Compound & Symmetry & Theory & Bulk modulus B0 [GPa] \\
\hline
NiPtAs4 & P21/c & SevenNet-l3i5 (machine-learned potential) & 127 \\